CaTaN2 (R-3m)
functional: r2SCAN
crystallographic density D_x: 8.59 g/cc
energy relative to the most stable decomposition products: 21 meV/atom
Fermi-level density of states: 0.31 per eV per atom

lithium tetrafluoroberyllate (Li2BeF4) (Pnma)
functional: r2SCAN+rVV10
crystallographic density D_x: 2.64 g/cc
energy relative to the most stable decomposition products: -4 meV/atom
cohesive energy: 4.88 eV atom⁻¹

SrHf2TaS6 (C2/m)
functional: r2SCAN
crystallographic density D_x: 5.74 g/cc
cohesive energy: 5.76 eV atom⁻¹
Fermi-level density of states: 0.26 per eV per atom

Bi2HgSe2Br4 (P2_1/c)
functional: PBEsol
crystallographic density D_x: 6.27 g/cc

K2Se3 (Immm)
functional: r2SCAN+rVV10
crystallographic density D_x: 3.73 g/cc
energy relative to the most stable decomposition products: 46 meV/atom
cohesive energy: 2.90 eV atom⁻¹
observed: K2Se3 (Cmc21): density = 3.31 g/cm³ (directly measured, not X-ray density)

Rb2TlInBr6 (Fm-3m)
functional: r2SCAN+rVV10
crystallographic density D_x: 4.29 g/cc
energy relative to the most stable decomposition products: 65 meV/atom
cohesive energy: 2.92 eV atom⁻¹

CsAgMgTe2 (I-4m2)
functional: r2SCAN+rVV10
crystallographic density D_x: 5.26 g/cc
cohesive energy: 3.10 eV atom⁻¹

CaLa4Ti4O15 (P-3c1)
functional: r2SCAN
crystallographic density D_x: 5.87 g/cc
energy relative to the most stable decomposition products: 14 meV/atom
cohesive energy: 6.90 eV atom⁻¹

Mg2MnSbN (P4/mmm)
functional: r2SCAN
crystallographic density D_x: 4.94 g/cc
cohesive energy: 3.41 eV atom⁻¹

niobium(V) oxychloride (NbOCl3) (P-42_1m)
functional: r2SCAN
crystallographic density D_x: 2.90 g/cc
cohesive energy: 4.56 eV atom⁻¹
observed: NbOCl3 (P42/mnm): density = 3.05 g/cm³

Cs4MoRe2O12 (I-42d)
functional: r2SCAN
crystallographic density D_x: 4.33 g/cc
energy relative to the most stable decomposition products: 38 meV/atom
cohesive energy: 5.14 eV atom⁻¹

ScZrTiAl3 (R-3m)
functional: r2SCAN
crystallographic density D_x: 3.94 g/cc
cohesive energy: 4.68 eV atom⁻¹
Fermi-level density of states: 0.541 per eV per atom

sodium peroxide (Na2O2) (P-62m)
functional: r2SCAN
crystallographic density D_x: 2.67 g/cc
energy relative to the most stable decomposition products: -83 meV/atom
cohesive energy: 3.16 eV atom⁻¹
observed: density = 2.6 g/cm³ (hexagonal)

TiPd3 (P6_3/mmc)
functional: r2SCAN
crystallographic density D_x: 10.32 g/cc
energy relative to the most stable decomposition products: 14 meV/atom
cohesive energy: 4.89 eV atom⁻¹
Fermi-level density of states: 0.46 per eV per atom

TcSi (Pm-3m)
functional: PBEsol
crystallographic density D_x: 8.21 g/cc
Fermi-level density of states: 0.67 per eV per atom
observed: TcSi (P213): density = 7.848 g/cm³ (X-ray)

lead metagermanate (PbGeO3) (Pm-3m)
functional: r2SCAN
crystallographic density D_x: 9.54 g/cc
observed: PbGeO3 (phase not stated): density = 6.54 g/cm³ (single crystal)

Rb5Na7Lu4F24 (P1)
functional: r2SCAN
crystallographic density D_x: 4.55 g/cc
energy relative to the most stable decomposition products: 33 meV/atom
cohesive energy: 4.78 eV atom⁻¹

HfIr2Zn (Fm-3m)
functional: r2SCAN
crystallographic density D_x: 16.94 g/cc
energy relative to the most stable decomposition products: -45 meV/atom
cohesive energy: 6.32 eV atom⁻¹
Fermi-level density of states: 0.08 per eV per atom

thallium calcium chloride (TlCaCl3) (Pnma)
functional: r2SCAN+rVV10
crystallographic density D_x: 4.10 g/cc
energy relative to the most stable decomposition products: 8 meV/atom
cohesive energy: 3.88 eV atom⁻¹
observed: TlCaCl3 (phase not stated): density = 3.77 g/cm³

PdThN (P4/nmm)
functional: r2SCAN+rVV10
crystallographic density D_x: 10.02 g/cc
energy relative to the most stable decomposition products: 117 meV/atom
cohesive energy: 6.52 eV atom⁻¹
Fermi-level density of states: 0.21 per eV per atom

K2InAlTe4 (I-42m)
functional: r2SCAN+rVV10
crystallographic density D_x: 4.61 g/cc
energy relative to the most stable decomposition products: 3 meV/atom
cohesive energy: 3.20 eV atom⁻¹

K2Ti(BO3)2 (R-3m)
functional: r2SCAN
crystallographic density D_x: 3.11 g/cc
energy relative to the most stable decomposition products: 3 meV/atom
cohesive energy: 5.97 eV atom⁻¹

KTlPb2Te4 (I-42m)
functional: r2SCAN
crystallographic density D_x: 7.08 g/cc
energy relative to the most stable decomposition products: 101 meV/atom
cohesive energy: 2.70 eV atom⁻¹

LiYCSe (C2/m)
functional: rev-vdW-DF2
crystallographic density D_x: 4.43 g/cc
Fermi-level density of states: 0.23 per eV per atom